Formula & Symmetry & Method & Remark & Net moment [μB/atom] \\
\hline
Mo3CrRh11Pt & Amm2 & DFT-PBEsol & the magnetic order is undecided & 0.00 \\
Bi3Fe2SbO10 & Pnnm & r2SCAN+U+rVV10 & - & 0.00 \\